DFT results

CsPt2Se3 [#166], for T = 600 K | r²SCAN+rVV10 | Λ_median of heat-carrying phonons: 10 nm | κ-weighted median phonon speed: 1.5 km s⁻¹ | median τ of heat-carrying phonons: 6.8 ps
ZnInRhO4 [#74], for T = 600 K | r2SCAN | Λ_median of heat-carrying phonons: 59 nm | κ-weighted median phonon speed: 2.8 km s⁻¹ | median τ of heat-carrying phonons: 18 ps
ErAsTe [Pnma], at 300 K | r2SCAN | Λ_median of heat-carrying phonons: 25 nm | κ-weighted median phonon speed: 2.0 km s⁻¹ | median τ of heat-carrying phonons: 12 ps
AgInSiS4 [I-4], at 600 K | r2SCAN | Λ_median of heat-carrying phonons: 26 nm | κ-weighted median phonon speed: 1.8 km s⁻¹ | median τ of heat-carrying phonons: 11 ps